DFT results

GGA-PBEsol run on orthorhombic FePt₅ (Cmmm), antiferromagnetic order between adjacent (110) planes finished: volume = 15 Å³ per atom